First-principles data

formula	case	theory	remark	r_min(Sn–Cu) measured from the solute [Å]	r_min(Sn–W) measured from the solute [Å]	Bader charge of solute Sn [e]	tin solute atomic volume from Voronoi analysis [Å^3]
Sn-segregated Cu(111)/W(110) coincidence interface	most stable site, one solute atom per 1.11 nm², matched at 10:8 surface cells, rotated by 5.3°, W strained by -0.3% and -2.3%	r2SCAN meta-GGA	an idealized interface, with no sites tried inside the W	2.56	2.78	0.20	13.7